First-principles data

amorphous HfO2 with 6.7 OH per nm², reaction O-H* + Hf(OiPr)4 → O-Hf(OiPr)3* + iPrOH (Hf(OiPr)4 = tetraisopropoxohafnium) at a full inhibitor layer of (dimethylamino)trimethylsilane (bound by SiMe3(NMe2) + H* → SiC3H9* + C2H7N; 2.5 per nm²), 1.19 nm² cell, gas at 10 Pa; transition-state theory on HSE06-D3(BJ)//r2SCAN+rVV10 (remark: not checked against measurements; a surface atom is drawn up, over an unknown barrier; from a constrained structure, not a true saddle; one patch of a glass that a learned potential made; the top may be a constrained point on the way into the layer; with estimated vibrations); log10 of the reverse rate constant in s⁻¹ (250 °C) 10.4; log10 of the reaction probability per collision (250 °C) -10.4
bare TiN(100), reaction Hf(MeCp)2Me2 → C14H19Hf* + H* (by C-H scission, with the H going to the surface's N; Hf(MeCp)2Me2 = dimethylbis(methylcyclopentadienyl)hafnium), 1.78 nm² cell, gas at 10 Pa; transition-state theory on optB88-vdW//r2SCAN+rVV10 (remark: r2SCAN+rVV10 missed its lab check on sticking probabilities; the product can fall back, so it assumes a further step that takes 1 s; with estimated vibrations); log10 of the net rate per site in s⁻¹, ignoring competing reactions (150 °C) -13.9; log10 of the net rate per site in s⁻¹, ignoring competing reactions (250 °C) -14.2; log10 of the net rate per site in s⁻¹, ignoring competing reactions (350 °C) -14.4; log10 of the net rate per site in s⁻¹, ignoring competing reactions (450 °C) -14.5
amorphous SiO2 with 4.1 OH/nm², reaction O-[C3H9Si]* + Ta(NtBu)(NMe2)3 → O-Ta(NtBu)(NMe2)2* + [C3H9Si]NMe2 (Ta(NtBu)(NMe2)3 = (tert-butylimido)tris(dimethylamido)tantalum) at a full inhibitor layer of (dimethylamino)trimethylsilane (bound by SiMe3(NMe2) + H* → SiC3H9* + C2H7N; 2.8 per nm²), 1.45 nm² cell; rev-vdW-DF2//r2SCAN+rVV10 (remark: not checked against measurements; one patch of a glass that a learned potential made; the slab has a lower form); reaction energy (from the separated reactants to the adsorbed products) 0.79 eV; reaction energy (from the separated reactants to the separated products) -0.07 eV
bare W(110) slab, reaction MoO2Cl2 → MoO2Cl* + Cl* at a full inhibitor layer of aniline (bound by aniline → C6H6N* + ½ H2; 2.7 per nm²), less one molecule per cell,, 1.48 nm² cell; r2SCAN+rVV10 (remark: not checked against measurements); transition-state energy (relative to the separated reactants) -5.30 eV; activation barrier (from the adsorbed state) 0.43 eV; reaction energy (from the separated reactants to the adsorbed products) -5.44 eV
bare Ru(0001) slab, reaction [C4H11O3Si]H* + Ru(EtCp)2 → [C4H11O3Si]Ru(EtCp)* + EtCpH (Ru(EtCp)2 = bis(ethylcyclopentadienyl)ruthenium) at a full inhibitor layer of butyltrihydroxysilane (bound by Si(nBu)(OH)3 → SiC4H11O3* + ½ H2; 5.1 per nm²), 1.57 nm² cell; rev-vdW-DF2//r2SCAN+rVV10 (remark: not checked against measurements; from a constrained structure, not a true saddle); transition-state energy (relative to the separated reactants) 4.68 eV; activation barrier (from the adsorbed state) 5.27 eV
bare Cu(111) slab, bis(cyclopentadienyl)dimethylhafnium adsorbed on a full inhibitor layer of pyridine (bound by pyridine → C5H4N* + ½ H2; 4.7 per nm²), 1.48 nm² cell; r2SCAN+rVV10; shortest distance from the molecule's Hf to an inhibitor's H 3.42 Å; height of the precursor's Hf above the undisturbed layer's top heavy atom 4.0 Å; net Bader charge of the adsorbed molecule -0.01 e